Q: What does r²SCAN+rVV10 give for the gallium hafnium selenide Ga15HfSe40 [P1]?
A: The volumetric mass density is 5.11 g/cm³, the ΔE vs. competing phases is 61 meV per atom and the atomisation energy per atom is 3.35 eV/atom.

Q: What does r2SCAN give for ZnAl2 [P-3m1]?
A: The formation enthalpy is 0.0 eV/atom.